According to HSE06, In2SiGeO7 (space group Cm) (remark: doubtful: it includes the strain energy of another functional's geometry) has a ΔE_mix vs. C2/m In2Si2O7 and C2/m In2Ge2O7 of 6.436 meV atom⁻¹.